With PBE0-D3(BJ)/SMD//B3LYP-D4, we obtain for the B(OH)2-OSi(OH)3 + H3O⁺ acid hydrolysis reaction in water (B-O cleavage, borosilicate glass cluster model) (plus 4 explicit H2O, etchant conc. 1 M, proceeding associatively) (remark: this method missed its lab check; in ωB97M-V/SMD it lies below a neighboring minimum, so is no barrier from that side; probably too high, as the hydronium must stay beside the bond) a ΔG of TS2 vs. separated reactants (H transfer, 25 °C) of 56.6 kJ mol⁻¹.